{"compound": "Ta8Sn", "space_group": "I4/mmm", "system": "(110) surface, 20.8 Å film", "method": "HSE12s", "remark": "doubtful: it includes the strain energy of another functional's geometry", "γ_surf [J/m^2]": 3.14}
{"compound": "rhombohedral Sc3HfPd4", "space_group": "R-3m", "system": "(11-20) slab, 11.6 Å film", "method": "HSE06", "remark": "doubtful: it includes the strain energy of another functional's geometry", "γ_surf [J/m^2]": 1.32}
{"compound": "Nb2Sn", "space_group": "I4/mmm", "system": "(001) surface, 4.5 Å film", "method": "PBEsol", "γ_surf [J/m^2]": 2.84}
{"compound": "tetragonal Y2PdGa", "space_group": "P4/mmm", "system": "(1 1 0) slab, 9.9 Å film", "method": "r2SCAN", "γ_surf [J/m^2]": 1.12}
{"compound": "hexagonal BaAgP", "space_group": "P63/mmc", "system": "(11-20) slab, 8.9 Å film", "method": "PBEsol", "γ_surf [J/m^2]": 0.84}
{"compound": "tetragonal V4CrMn3", "space_group": "P4/mmm", "system": "(1 1 0) slab, 10.1 Å film", "method": "r2SCAN", "γ_surf [J/m^2]": 3.44}
{"compound": "tetragonal Sr3YZn4", "space_group": "P4/mmm", "system": "(1 1 0) slab, 7.9 Å film", "method": "r2SCAN", "γ_surf [J/m^2]": 0.72}
{"compound": "orthorhombic Pt3Sn2", "space_group": "Pnma", "system": "(0 0 1) slab, 8.8 Å film", "method": "PBEsol", "γ_surf [J/m^2]": 0.96}
{"compound": "monoclinic Tl2TiCl2Br4", "space_group": "C2/m", "system": "(0 0 1) slab, 11.7 Å film", "method": "r2SCAN", "γ_surf [J/m^2]": 0.07}
{"compound": "tetragonal SmAu2Si2", "space_group": "I4/mmm", "system": "(1 0 0) slab, 4.3 Å film", "method": "PET-OMat-S (machine-learned potential)", "γ_surf [J/m^2]": 1.06}
{"compound": "rhombohedral Ta3Mo4", "space_group": "R-3m", "system": "(0001) slab, 6.5 Å film", "method": "PBEsol", "γ_surf [J/m^2]": 3.80}
{"compound": "AuInSn", "space_group": "F-43m", "system": "(110) surface, 9.3 Å film", "method": "r2SCAN", "γ_surf [J/m^2]": 0.53}
{"compound": "trigonal MgBe2N2", "space_group": "P-3m1", "system": "(10-11) slab, 13.6 Å film", "method": "MACE-MPA-0 (machine-learned potential)", "γ_surf [J/m^2]": 1.42}
{"compound": "rhombohedral Ba2PtSi", "space_group": "R3m", "system": "(11-20) slab, 8.6 Å film", "method": "r²SCAN+SOC", "remark": "doubtful: it includes the strain energy of another functional's geometry", "γ_surf [J/m^2]": 0.55}
{"compound": "orthorhombic CoPTe", "space_group": "Pmn21", "system": "(1 0 0) slab, 9.0 Å film", "method": "BEEF-vdW", "remark": "doubtful: it includes the strain energy of another functional's geometry", "γ_surf [J/m^2]": 0.98}
{"compound": "tetragonal ZnAl2Se4 (zinc aluminum selenide)", "space_group": "I-42m", "system": "(1 0 1) slab, 4.9 Å film", "method": "PET-MAD-S 1.6 (machine-learned potential)", "γ_surf [J/m^2]": 0.49}
{"compound": "hexagonal SrGa5", "space_group": "P6/mmm", "system": "(11-20) slab, 4.6 Å film", "method": "r2SCAN", "γ_surf [J/m^2]": 0.60}
{"compound": "orthorhombic Mg2Rh3In", "space_group": "Cmmm", "system": "(1 0 0) slab, 11.0 Å film", "method": "PET-OMat-S (machine-learned potential)", "γ_surf [J/m^2]": 1.44}
{"compound": "tetragonal MgSc2Pt2", "space_group": "P4/mbm", "system": "(1 0 0) slab, 11.2 Å film", "method": "r2SCAN", "γ_surf [J/m^2]": 1.58}
{"compound": "rhombohedral CaCu2Al", "space_group": "R3m", "system": "(11-20) slab, 4.2 Å film", "method": "HSE12s", "remark": "doubtful: it includes the strain energy of another functional's geometry", "γ_surf [J/m^2]": 0.97}
{"compound": "BeO", "space_group": "P63/m", "system": "(0001) surface, 6.9 Å film", "method": "Tersoff (force field)", "γ_surf [J/m^2]": 0.62}
{"compound": "cubic Ba2PoMnO6", "space_group": "Fm-3m", "system": "(1 1 0) slab, 8.7 Å film", "method": "PBEsol", "remark": "not the ground state", "γ_surf [J/m^2]": 1.17}
{"compound": "tetragonal Mg4AgCu", "space_group": "I422", "system": "(1 0 0) slab, 16.2 Å film", "method": "HSE06", "remark": "doubtful: it includes the strain energy of another functional's geometry", "γ_surf [J/m^2]": 0.98}
{"compound": "Y2InP", "space_group": "R-3m", "system": "(11-20) surface, 3.9 Å film", "method": "HSE06", "remark": "doubtful: it includes the strain energy of another functional's geometry", "γ_surf [J/m^2]": 1.15}
{"compound": "tetragonal Sc2SnO2", "space_group": "I4/mmm", "system": "(1 0 0) slab, 5.3 Å film", "method": "LDA", "γ_surf [J/m^2]": 1.17}
{"compound": "beta-platinum dioxide", "space_group": "Pnnm", "system": "(1 1 0) slab, 15.9 Å film", "method": "HSE12", "remark": "doubtful: it includes the strain energy of another functional's geometry", "γ_surf [J/m^2]": 1.93}
{"compound": "monoclinic AcHO2", "space_group": "P21/m", "system": "(0 1 0) slab, 12.2 Å film", "method": "HSEsol", "remark": "doubtful: it includes the strain energy of another functional's geometry", "γ_surf [J/m^2]": 0.75}
{"compound": "monoclinic NbPt2Pd6", "space_group": "C2/m", "system": "(1 0 0) slab, 11.1 Å film", "method": "HSE06", "remark": "doubtful: it includes the strain energy of another functional's geometry", "γ_surf [J/m^2]": 1.60}
{"compound": "Sr6GeN2", "space_group": "C2/m", "system": "(010) surface, 10.5 Å film", "method": "r2SCAN", "γ_surf [J/m^2]": 0.45}
{"compound": "SrRhCoSi2", "space_group": "I-4m2", "system": "(100) surface, 6.0 Å film", "method": "PBEsol", "γ_surf [J/m^2]": 1.66}
{"compound": "tetragonal HfTaAu", "space_group": "P4/nmm", "system": "(1 0 0) slab, 5.1 Å film", "method": "mBEEF", "remark": "doubtful: it includes the strain energy of another functional's geometry", "γ_surf [J/m^2]": 2.09}
{"compound": "double perovskite La2NiTiO6", "system": "(0 1 0) slab, 5.5 Å film", "method": "MACE-MPA-0+D3(BJ) (machine-learned potential)", "γ_surf [J/m^2]": 1.31}